First-principles data

Within r2SCAN+rVV10, the etch step (*O)SiF3 + HCl(g) + NH3(g) → *OH + NH3(g) + SiClF3(g) (HCl breaking the last Si-O back bond, with NH3 as the proton's relay; once the site has reacted with 2 HF) on amorphous SiO2 with 4.1 OH per nm² (at the Si that starts bonded to F at 1.56, F at 1.57, F at 1.57 and O at 1.60 Å, whose 1.60 Å bond breaks, 1.45 nm² cell) (remark: one patch of a glass that a learned potential made; one site of one small amorphous model; the surface is metastable, as it has a lower form) is found to have a highest occupied level of the slab (before the step, relative to vacuum) of -8.19 eV, a lowest unoccupied level of the slab (before the step, relative to vacuum) of -1.76 eV, a highest occupied level of the slab (after the step, with any gaseous product gone, relative to vacuum) of -7.97 eV and a lowest unoccupied level of the slab (after the step, with any gaseous product gone, relative to vacuum) of -1.53 eV.

The reaction [C2H5S]* + Hf(NMe2)4 → NMe2* + [C2H5S]Hf(NMe2)3 (Hf(NMe2)4 = tetrakis(dimethylamido)hafnium) at a full inhibitor layer of ethanethiol (bound by EtSH + OH* → C2H5S* + H2O; 3.3 per nm²) on amorphous HfO2 with 6.7 OH per nm² (1.19 nm² cell) was studied in HSE06-D3(BJ)//r2SCAN+rVV10 (remark: not checked against measurements; one patch of a glass that a learned potential made), where its reaction energy (from the separated reactants to the separated products) equals 0.27 eV.

the reaction Pt(CH3)2(CO)2(g) + SiH3N(CH3)2(g) → PtSi(s) + CH3NCH2(g) + 2 CO(g) + 2 H2(g) + 2 CH3(g) was studied in r2SCAN+rVV10//rev-vdW-DF2 (remark: this method missed its lab check, putting depositions too far uphill), where its electronic reaction energy equals 3.92 eV, its reaction free energy with each gas at 1 bar (200 °C) equals 0.24 eV, its reaction free energy with each gas at 1 bar (300 °C) equals -0.42 eV and its reaction free energy with each gas at 1 bar (400 °C) equals -1.07 eV.

polar orthorhombic (Pca21) Hf0.5Zr0.5O2 with Lu on 18.8% of the cation sites and compensating vacancies on 4.69% of the O sites (fully relaxed, one Hf13Zr13Lu6O61 special quasirandom structure (SQS), single-domain, x_1 along the long axis and x_3 along P, with P referenced to fluorite) was studied in r2SCAN+rVV10 (remark: not checked against measurements; the polar phase is strongly distorted), where its piezoelectric constant d33 equals -0.9 pm/V, its piezoelectric constant d31 equals 1.3 pm/V, its piezoelectric constant d32 equals -1.8 pm/V, its piezoelectric constant d15 equals 3.3 pm/V, its piezoelectric constant d24 equals 10.8 pm/V and its piezoelectric constant d33,f of a clamped film (along c) equals -1.18 pm/V.

An O atom (bonded to 4 In at 2.10 to 2.44 Å) in amorphous In2O3 (defect-free, quenched sample 4) was studied in LAK on r2SCAN geometries (remark: such values missed their lab check; a learned potential made the glass), where its quadrupole coupling C_Q of ¹⁷O equals -1.96 MHz.

Within LAK on r2SCAN geometries, an O atom (bonded to 1 Ga and 3 Zn at 1.87 to 2.47 Å) in amorphous In-Ga-Zn-O (In:Ga:Zn = 2:1:2) (sample 1, generated by quenching, no defect introduced) (remark: such values missed their lab check; a learned potential made the glass) is found to have a quadrupole coupling C_Q of ¹⁷O of 2.52 MHz.

Within r2SCAN+rVV10, CF4 on a distorted clean cubic TaN(100) surface (molecular adsorption, coverage 0.65 nm⁻²) (remark: the program warned about an electronic state; the thin slab distorts; the surface is metastable, as it has a lower form; at best metastable, as a reacted form is lower in r2SCAN+rVV10) is found to have a shortest bond from adsorbate F to surface Ta of 2.71 Å and a largest change in C-F bond length on adsorption of 0.020 Å.

Within DFT-LDA, a 4-layer stack of BN in Ab Bc Ab Bc stacking (stacking order: bottom → top, anions: uppercase, doping: symmetric dual gate, carrier temperature: 300 K, geometry: fixed) (remark: not checked against measurements) is found to have a share of the carriers on layer 1 from the bottom with 3×10¹³ holes per cm² of 0.46, a share of the carriers on layer 2 from the bottom with 3×10¹³ holes per cm² of 0.05, a share of the carriers on layer 3 from the bottom with 3×10¹³ holes per cm² of 0.22, a share of the carriers on layer 4 from the bottom with 3×10¹³ holes per cm² of 0.27, a share of the carriers on layer 1 from the bottom with 1×10¹³ holes per cm² of 0.49 and a share of the carriers on layer 2 from the bottom with 1×10¹³ holes per cm² of 0.07.

a pair of neutral Sc and I atoms in vacuum (lowest state found, E(AB) − E(A) − E(B)) was studied in scalar-relativistic CCSD(T) (remark: not checked against measurements), where its interaction energy (2.2 Å apart) equals -1.781 eV.

a free-standing (011) film of 5 cation layers cut from monoclinic (P21/c) Hf0.5Zr0.5O2 (Hf and Zr in alternate planes, bare) was studied in r2SCAN+rVV10 (remark: not checked against measurements), where its effective coordination number in cation layer 1 (counted from the face with the higher vacuum level) equals 4.6, its effective coordination number in cation layer 2 (counted from the face with the higher vacuum level) equals 6.2, its effective coordination number in cation layer 3 (counted from the face with the higher vacuum level) equals 6.8, its effective coordination number in cation layer 4 (counted from the face with the higher vacuum level) equals 6.4 and its effective coordination number in cation layer 5 (counted from the face with the higher vacuum level) equals 5.2.

IrCl* → Ir* + Cl* on Si-precovered Ir(111) (16.5 Si/nm²) (surface cell area 1.03 nm²) was studied in r2SCAN+rVV10//rev-vdW-DF2 (remark: the same calculation in rev-vdW-DF2 missed its lab check on clean surfaces' barriers; the surface itself rearranges; the layer has a lower arrangement that the search missed; the saddle has no imaginary mode on a rigid slab; counts from the reactant's rearranged layer; the top may be too high, as its layer is in a higher form than the reactant's; the layer is metastable), where its reverse activation barrier from the separately adsorbed products equals 1.10 eV.

an isolated pair of neutral In and Pt atoms (lowest electronic state found, spin-unrestricted) was studied in scalar-relativistic r2SCAN, where its expectation value of S² (0.4 Å apart) equals 0.76, its expectation value of S² (0.45 Å apart) equals 1.02, its expectation value of S² (0.5 Å apart) equals 1.76, its expectation value of S² (0.6 Å apart) equals 0.75, its expectation value of S² (0.7 Å apart) equals 0.76 and its expectation value of S² (0.8 Å apart) equals 0.76.